Simulation summary

## amorphous indium gallium zinc oxide with an atomic ratio of In:Ga:Zn = 1:3:6, metal with the most spin at an O vacancy holding one H (charge 0; with one electron trapped on metals)
LAK on r²SCAN geometries results
remark: not checked against measurements; a learned potential made the glass; the isotropic part lacks core polarization; such forms are almost never the stable ones; some sites may ionize in a larger cell
isotropic ⁶⁹Ga hyperfine coupling (mean over 16 sites where that is Ga): 2007 MHz
isotropic ⁶⁹Ga hyperfine coupling (lowest of 16 sites where that is Ga): 1037 MHz
isotropic ⁶⁹Ga hyperfine coupling (highest of 16 sites where that is Ga): 3956 MHz
scatter (1σ) of the isotropic ⁶⁹Ga hyperfine coupling (over 16 sites where that is Ga): 787 MHz
isotropic ⁶⁹Ga hyperfine coupling (mean over the 13 sites where it's bonded to 3 O): 2086 MHz
isotropic ⁶⁹Ga hyperfine coupling (mean over the 3 sites where it's bonded to 3 O and 1 H): 1663 MHz

## amorphous Ga-Zn oxide (Ga:Zn = 1:5), O atom (bonded to 1 Ga and 2 Zn; 3.53 Å from the defect) at an O vacancy with one H 2.5 Å away (charge -1; as H on metal; the missing O was bonded to 1 Ga and 3 Zn; the metals nearest to the vacant site are Ga at 1.6 Å, Zn at 1.6 Å, Zn at 1.7 Å, Zn at 2.5 Å and Ga at 3.2 Å)
HSE06 on r²SCAN geometries results
remark: such values missed their lab check; a learned potential made the glass; metals trap two of the electrons, and in HSE06 such forms are almost never as stable as charge +1
quadrupole coupling C_Q of ¹⁷O: 3.83 MHz

## single W adatom on the Fe(100) surface
RPBE results
distance to the nearest Fe atom (at its lowest site): 2.38 Å
height above the clean surface's outermost atom (at its lowest site): 1.30 Å
Bader charge (at its lowest site): -0.03 e
magnitude of its Hirshfeld spin moment (at its lowest site): 1.24 μB

## silicon carbide (#186), Si PKA, 4H polytype, on one of the polytype's inequivalent sites, bonded to 4 C, 192-atom cell at 0 K, kicked about 3° off [0001], 3° from pointing at a bonded neighbour, on a line that passes 0.1 Å from the C atom 1.9 Å ahead, one trajectory after a recoil of 61.6 eV
r²SCAN molecular dynamics results
kinetic energy of the struck atom (at 36.92 fs): 0.24 eV
kinetic energy of the struck atom (at 56.14 fs): 0.15 eV
kinetic energy of the struck atom (at 82.6 fs): 0.18 eV
kinetic energy of the struck atom (at 123.22 fs): 1.51 eV
kinetic energy of the struck atom (at 183.95 fs): 0.84 eV
kinetic energy of the struck atom (at 276.5 fs): 0.68 eV

## Al3Hf (#139), free-standing (001) slab, 1.11 nm thick,, D022 structure, 5 atomic layers, both faces Al-terminated, 300 K, current along [110]
PBEsol on rescaled r²SCAN geometries results
remark: not checked against measurements
ballistic conductance per width: 6.62 G₀/nm
ballistic conductance per cross-sectional area: 0.464 ×10¹⁵ S/m²
ratio to the bulk's ballistic conductance per area: 1.00
ratio to the bulk's conductivity (at the same constant relaxation time): 0.700

## Al7BN8 (#8), point defect Nb(Al), an ordered alloy, on the 4b site with 4 N neighbours at a mean 1.90 Å
DD-RSH-CAM results
remark: less sure for a partly filled d or f shell; a charge may not be stable; the carriers may be the host's own
transition level above valence band (-2/-3): 5.72 eV
transition level below conduction band (-2/-3): 0.18 eV
transition level above valence band (-3/-4): 5.85 eV
transition level below conduction band (-3/-4): 0.04 eV

## ordered Hf0.5Zr0.5O2 (#7), nearest-neighbor O(i)–Si(Hf) pair, polar orthorhombic phase, Hf and Zr in alternate (001) planes, charge +1, spin 1/2, about C1 symmetry, nucleus: O with 1 Si at 1.80 Å, 2 Zr at 2.12 to 2.79 Å and 1 Hf at 2.31 Å, 2.49 Å from the atom with the most spin
hybrid DFT (HSE06) results
remark: this charge is never the stable one
principal ¹⁷O hyperfine value (smallest in size): -1.28 MHz
principal ¹⁷O hyperfine value (middle in size): -1.46 MHz
principal ¹⁷O hyperfine value (largest in size): -11.1 MHz
core-polarization part of the isotropic ¹⁷O hyperfine coupling: 2.38 MHz

## clean Si(001)-2×1, band of the scissor of GeH2 bonded to C and Si (mixed with the rock of CH3 bonded to Ge; one mode per cell) at the reacting site after the step GeH3CH3(g) → GeH2CH3* + H* (at the two atoms of one dimer (bare Si and bare Si)), 2.4 nm² cell
r²SCAN+rVV10 results
remark: not checked against measurements; the product may have lower forms
infrared intensity (per cell, field normal to the surface): 0.5 km/mol

## zinc blende Al0.75Sc0.25N with Si on 2.08% of the cation sites and C on 2.08% of the anion sites, stress-free, one quasi-random Al35Sc12SiCN47 cell
r²SCAN+rVV10 results
volume per cation site: 22.62 Å³

## HfO2 (Pca21), interstitial O next to interstitial O, charge -4, at a 3-fold site of O, C1 symmetry, atom: the defect's O with the shorter distance to its nearest Hf, with 3 Hf and 4 O as neighbours
DFT (r2SCAN) results
single-atom (Einstein) wavenumber (stiffest axis, with all other atoms held): 693 cm-1
single-atom (Einstein) wavenumber (middle axis, with all other atoms held): 553 cm-1
single-atom (Einstein) wavenumber (softest axis, with all other atoms held): 418 cm-1

## Ga vacancy near the pseudomorphic Al0.5Ga0.5N/GaN(0001) interface, 6.2 Å into the GaN from interface 1, the Ga face, (0001), of GaN against Al0.5Ga0.5N, at a site bonded to 4 N
hybrid DFT (HSE06) results
remark: one site in one model; this method missed its lab check
isotropic N-14 hyperfine coupling of the atom with the most spin (charge state 0): 12.3 MHz

## amorphous indium gallium zinc oxide with an atomic ratio of In:Ga:Zn = 1:4:1, O atom (bonded to 1 In and 2 Ga; 2.83 Å from the defect) at an O vacancy holding one H (charge +1; as H on metal; the missing O was bonded to 1 In and 3 Ga; nearest metals Ga at 1.9 Å, Ga at 2.1 Å, Ga at 2.5 Å, In at 2.5 Å and Ga at 3.2 Å)
HSE06 on r²SCAN geometries results
remark: such values missed their lab check; a learned potential made the glass
quadrupole coupling C_Q of ¹⁷O: 5.79 MHz

## hydrolytic cleavage of Si(CH3)F2-OSiH3 (model cluster for low-k SiOCH) at its Si–O bond with the aid of H3PO4 in aqueous medium, 3 further explicit waters, etchant at 1 mol/L, associative path
ωB97M-V/SMD//B3LYP-D4 results
remark: this method missed its lab check
electronic energy of the reactant complex relative to the separated reactants: -31.1 kJ/mol
electronic energy of the first transition state relative to the separated reactants (Si-O forms): -11.6 kJ/mol
electronic energy of the first intermediate relative to the separated reactants (adduct): -15.8 kJ/mol
electronic energy of the second transition state relative to the separated reactants (H transfer): 8.6 kJ/mol
electronic energy of the second intermediate relative to the separated reactants (adduct): 7.7 kJ/mol
electronic energy of the third transition state relative to the separated reactants (Si-O breaks and H transfer): 7.5 kJ/mol

## BN (F-43m), C on B's site next to interstitial H, charge -1, spin 1/2, about Cs symmetry, nucleus: B with 4 N at 1.48 to 1.58 Å, 2.8 Å from the atom with the most spin, mean of 2 alike
hybrid DFT (HSE06) results
remark: this charge is never the stable one; in a test radical the isotropic part was over 25% off the all-electron value
principal ¹¹B hyperfine value (smallest in size): -5.90 MHz
principal ¹¹B hyperfine value (middle in size): -8.92 MHz
principal ¹¹B hyperfine value (largest in size): -11.6 MHz
core-polarization part of the isotropic ¹¹B hyperfine coupling: -0.05 MHz

## MeCp adsorbed on Si-terminated HfSi(210) (axes b < c < a)
rev-vdW-DF2 results
shortest bond from adsorbate C to surface Hf: 2.49 Å
longest C-C bond length within the adsorbate: 1.50 Å

## amorphous In-Ga oxide (In:Ga = 1:5), In atom (bonded to 5 O at 2.06 to 2.41 Å), defect-free, quenched sample 4
LAK on r²SCAN geometries results
remark: such values missed their lab check, which had only other elements; a learned potential made the glass
quadrupole coupling C_Q of ¹¹⁵In: 136 MHz

## wurtzite zinc oxide, Br diffusing interstitially, path: the lowest for long-range travel, charge -1
hybrid DFT (HSE06) results
remark: a rival form or path lies close; not checked against measurements
lowest principal value of the saddle's elastic dipole less the ground state's orientation average (positive if it expands the crystal): -9.0 eV
middle principal value of the saddle's elastic dipole less the ground state's orientation average (positive if it expands the crystal): -4.6 eV
highest principal value of the saddle's elastic dipole less the ground state's orientation average (positive if it expands the crystal): -0.4 eV

## bixbyite dysprosia, point defect Ti(i)
hybrid DFT (HSE06) results
remark: a lower state may be missing; this method missed its lab check on levels
zero phonon line (hole capture at charge +2): 2.92 eV
relaxation energy (hole capture at charge +2): 1.24 eV
mean phonon energy (hole capture at charge +2): 56 meV
lower bound on the Huang Rhys factor (hole capture at charge +2): 22.3
classical barrier to nonradiative capture (hole capture at charge +2): 0.57 eV
emission peak if radiative (hole capture at charge +2): 1.68 eV

## amorphous Ga-Zn-O with Ga:Zn = 5:1, O atom (bonded to 3 Ga; 2.34 Å from the defect) at an O vacancy holding one H (charge -1; as H on metal; the missing O was bonded to 2 Ga and 2 Zn; nearest metals Zn at 1.6 Å, Ga at 1.8 Å, Ga at 2.1 Å, Zn at 2.2 Å and Ga at 3.2 Å)
DFT (r2SCAN) results
remark: such values missed their lab check; a learned potential made the glass; metals trap two of the electrons
quadrupole coupling C_Q of ¹⁷O: -5.69 MHz
field-gradient asymmetry η: 0.73

## SiH2I2* dissociation to SiH2I* + I* on the Ni/Si termination of NiSi(111), EtCp-precovered at 1.9 nm⁻², 1.54 nm² cell
harmonic transition-state theory on optB88-vdW//rev-vdW-DF2 results
remark: the same calculation in rev-vdW-DF2 missed its lab check on clean surfaces' barriers
log10 of the forward rate constant in s⁻¹ (200 °C): 12.2
log10 of the forward rate constant in s⁻¹ (300 °C): 12.2
log10 of the forward rate constant in s⁻¹ (400 °C): 12.2
log10 of the backward rate constant in s⁻¹ (300 °C, per site at unit coverages): -0.9
log10 of the reaction probability per collision from the gas (300 °C, if the layer doesn't block it): 0.0

## adsorbed Al(CH3)2 on the Al-terminated γ-phase TiAl(110) slab with a preadsorbed F coverage of 17.5 nm⁻², 1.37 nm² cell
r²SCAN+rVV10//rev-vdW-DF2 results
remark: the same calculation in rev-vdW-DF2 missed its lab check on clean surfaces; the surface itself rearranges; the layer has a lower arrangement that the search missed; the search may have missed a lower arrangement of the layer; may include a further rebuilding of the surface; the slab's lower magnetic state isn't used
formation energy (against Al(s), CH4(g) and H2(g)): 0.09 eV

## N_Si near the Si3N4/Si(001) interface, 4.3 Å into the Si from interface 1
HISS results
remark: one site in one model; a metastable level in HSE06; the same calculation in HSE06 missed its lab check
transition level above valence band of Si (+1/0): 1.33 eV
transition level above valence band of Si (0/-1): 1.19 eV

## dissociation of adsorbed CH2C into adsorbed CHC and H on Ir(100)
rev-vdW-DF2 results
C-H distance in the transition state (breaking bond): 1.44 Å
magnitude of the transition state's imaginary frequency (rigid slab): 689 cm-1
net Bader charge on the adsorbate in the transition state: -0.39 e
zero-point correction to the forward barrier: -0.13 eV

## gaseous WFCl5, name: pentachlorofluorotungsten
binary-encounter-Bethe (BEB) theory on G0W0 levels//ωB97X-D3(BJ) results
remark: not checked against measurements
total electron-impact ionization cross section at 100 eV: 21.6 Å²
total electron-impact ionization cross section at 200 eV: 17.1 Å²
total electron-impact ionization cross section at 500 eV: 9.99 Å²
total electron-impact ionization cross section at 1000 eV: 6.04 Å²